First-principles data

WV3Se8, neutral V vacancy (site 3 of 3) in a sheet, 36-atom cell, from the pure elements
functional: HSE06
remark: doubtful: it includes the strain energy of another functional's geometry
defect formation energy: 5.99 eV

tetragonal CaLa$_{2}$InO (space group P4/mmm), neutral antisite calcium on the lanthanum sublattice, 30-atom cell, μ$_{i}$ = μ$_{i}$(pure element)
functional: PBEsol
defect formation energy: 0.01 eV

cubic NaBaHgBi (space group F-43m), neutral antisite sodium on the mercury sublattice, 32-atom cell, μ$_{i}$ = μ$_{i}$(pure element)
functional: PBEsol
defect formation energy: 0.65 eV

rhombohedral Mg$_{3}$Y$_{2}$Cu (space group R-3m), neutral copper vacancy, 24-atom cell, μ$_{i}$ = μ$_{i}$(pure element)
functional: HSE06
remark: doubtful: it includes the strain energy of another functional's geometry
defect formation energy: 1.19 eV

GaAlSb2 (space group P-4m2), neutral Sb vacancy (next to 2 Al and 2 Ga), 48-atom cell, from the pure elements
functional: HSE06
remark: doubtful: it includes the strain energy of another functional's geometry
defect formation energy: 3.73 eV

orthorhombic NbMoSn$_{2}$S$_{8}$ (space group Pmm2), neutral sulfur vacancy (next to 1 Nb and 2 Sn), 24-atom cell, μ$_{i}$ = μ$_{i}$(pure element)
functional: rVV10
defect formation energy: -0.29 eV

HfPd14Al (space group P4/mmm), neutral C interstitial, 32-atom cell, from the pure elements
functional: LDA
remark: doubtful: it includes the strain energy of another functional's geometry
defect formation energy: 0.21 eV

Zn2Cr3AlSe8 (space group R-3m), neutral Zn-on-Cr antisite, 28-atom cell, from the pure elements
functional: PBEsol
defect formation energy: 0.80 eV

triclinic CdSnSe$_{2}$ (space group P-1), neutral tin vacancy (site 1 of 2), 24-atom cell, μ$_{i}$ = μ$_{i}$(pure element)
functional: r2SCAN
remark: doubtful
defect formation energy: 0.54 eV

Ag2Te3Mo3O16 (space group C2), neutral Ag interstitial, 24-atom cell, from the pure elements
functional: PBEsol
defect formation energy: 2.01 eV

tetragonal Sc$_{2}$AsSe (space group P4/mmm), neutral arsenic vacancy, 32-atom cell, μ$_{i}$ = μ$_{i}$(pure element)
functional: BEEF-vdW
remark: doubtful: it includes the strain energy of another functional's geometry
defect formation energy: 3.20 eV

MgY2N (space group P63/mmc), neutral Y-on-Mg antisite, 32-atom cell, from the pure elements
functional: r2SCAN+D3(BJ)
defect formation energy: -0.12 eV